First-principles data

DFT (LDA) predicts that ZrSnS2Te2 (P3m1) (-0.75% [11-20] uniaxial strain) has a V/N of 25.6 Å^3/atom.
DFT (r2SCAN) gives Cs2NaGaCl6 (Fm-3m) an average κ_L at 300 K of 0.780 W/m·K and an average lattice thermal conductivity of the isotopically pure crystal at 300 K of 0.782 W/m·K.
PBEsol on HSE06 bands+SOC predicts that ordered In0.5Al0.5N (P3m1) (+1.5% [0001] uniaxial strain) has an electron mobility averaged over all directions at 300 K of 886.0 cm² V⁻¹ s⁻¹, a μ_n (∥ stress, 300 K) of 869.1 cm² V⁻¹ s⁻¹, an average μ_e perpendicular to the stress direction at T = 300 K of 894.4 cm² V⁻¹ s⁻¹, a one-third of the trace of the hole mobility tensor at 300 K of 33.69 cm² V⁻¹ s⁻¹, a μ_h along the stress axis at 300 K of 0.444 cm² V⁻¹ s⁻¹ and an average hole mobility perpendicular to the stress at 300 K of 50.31 cm² V⁻¹ s⁻¹.
DFT-PBEsol predicts that LiCuSc2Se4 (I-42m) has a calculated band gap of 1.55 eV.
DFT-PBEsol gives ferroelectric LN (R3c) (+1.2% shear, axes [0001] and [1-100]) a min. optical phonon freq. at Γ (imag. as negative) of 146.9 cm⁻¹, a direction-averaged optical dielectric constant of 5.442 and a long-wavelength index of refraction (isotropic average) of 2.333. When unstrained LiNbO3 (R3c) is measured, the electronic permittivity is 4.5 (single crystal, at 1060 nm, square of refractive index at 1.06 um) and the refractive index is 2.15 (at 1300 nm).
DFT (r2SCAN) predicts that hafnium monoboride (HfB) (Cmcm) has a bulk resistivity at room temperature of 17.4 micro-ohm cm.
HISS predicts that AlB2 (P6/mmm) has a min. optical phonon freq. at Γ (imag. as negative) of 314.7 cm⁻¹.
HSE06+D3 predicts that PbCdBr2I2 (C2/m) (+3.38% shear, axes [010] and [001]) has a min. optical phonon freq. at Γ (imag. as negative) of 33.08 cm⁻¹.
hybrid DFT (HSE06) gives CsKPdI4 (Pmmm) a mass density of 3.849 g/cm^3, an average nearest-neighbour interatomic distance of 2.978 Å, a cell parameter a of 4.905 Å, a unit-cell edge length b of 8.063 Å, a length of lattice vector c of 8.575 Å and an average nearest-neighbor distance for iodine atoms of 2.632 Å.
DFT-PBEsol predicts that VFeCoIn (F-43m) (remark: not the ground state) has a c12 of 181.1 GPa, a c44 of 68.06 GPa, a maximum atom-resolved spin moment of 0.781 μ_B, a VRH Poisson's ratio of 0.396, an isotropic aggregate V_P of 5.316 km s⁻¹ and a transverse sound velocity v_t of the polycrystalline aggregate of 2.211 km s⁻¹.
hybrid DFT (HSE06) predicts that Al3BN2P2 (P-4m2) (at 8 GPa) has a calculated band gap of 1.00 eV.
r2SCAN+rVV10 gives CuMg2As2O8 (P-1) (remark: doubtful) a m_e* of 6.89 m_0.